DFT results

DFT (PBEsol) predicts that trigonal AlSiO3 in P-31m has a total (electronic + ionic) dielectric constant of 7.2.